Calculated properties

cubic Fe (#225); DFT (PBEsol); mean density of states in a window of roughly ±0.4 eV centred on EF 1.648 states/eV per atom; GH 190.6 GPa; Young's modulus (Voigt–Reuss–Hill average) 477.3 GPa; stiffness matrix element C11 476.1 GPa; stiffness matrix element C12 242.7 GPa; stiffness matrix element C44 264.9 GPa [lab value: Fe (Im-3m): shear modulus = 81.6 GPa (293 K); Fe (bcc, Im-3m): Young's modulus = 211.4 GPa]
monoclinic Y₄SbAsSe₂ (#10); HSE12; mean density of states in a window of roughly ±0.4 eV centred on EF 0.274 states/eV per atom
monoclinic Pd₄La₂P₃ (#5), neutral Pd vacancy (VPd) (4-fold site), supercell of 36 atoms; DFT (PBEsol); mean density of states in a window of roughly ±0.4 eV centred on EF 0.286 states/eV per atom
cubic InCuNi₄ (#216), neutral N interstitial (Nᵢ), supercell of 24 atoms; DFT (PBEsol) (remark: not the ground state; doubtful); mean density of states in a window of roughly ±0.4 eV centred on EF 0.970 states/eV per atom
rhombohedral SnZn₃Ca₄ (#166); BLYP; mean density of states in a window of roughly ±0.4 eV centred on EF 0.607 states/eV per atom
cubic V (#229), Pt on a lattice site (Pt_{V}), with 6.25% platinum; vdW-DF3-opt1; mean density of states in a window of roughly ±0.4 eV centred on EF 1.322 states/eV per atom
tetragonal NiCoFe₂Sn₄Zr₄ (#75); r2SCAN meta-GGA; mean density of states in a window of roughly ±0.4 eV centred on EF 0.612 states/eV per atom; near-EF spin polarization -11.33 %; maximum site-projected spin moment 2.282 μB
rhombohedral Pt₆Sr₂BP (#166), neutral interstitial P (Pᵢ), supercell of 30 atoms; OFR2; mean density of states in a window of roughly ±0.4 eV centred on EF 0.383 states/eV per atom
MgMn2Rh3 (P4/mmm), neutral Rh-on-Mn antisite, 24-atom cell; optB88-vdW; mean density of states in a window of roughly ±0.4 eV centred on EF 0.941 states/eV per atom; near-EF spin polarization 42.66 %; maximum site-projected spin moment 3.369 μB
rhombohedral GaBSb₂ (#160), Sn substituting for Ga (SnGa), with 25% tin; DFT (PBEsol); mean density of states in a window of roughly ±0.4 eV centred on EF 0.265 states/eV per atom
monoclinic Ta₂BaNaO₆ (#12), N substituting for O (NO) (site 2 of 2), substitution level 1/18; r2SCAN meta-GGA; mean density of states in a window of roughly ±0.4 eV centred on EF 0.150 states/eV per atom
cubic AlCoSi (#216), neutral Co on the Al site (CoAl), supercell of 24 atoms; DFT (PBEsol); mean density of states in a window of roughly ±0.4 eV centred on EF 0.598 states/eV per atom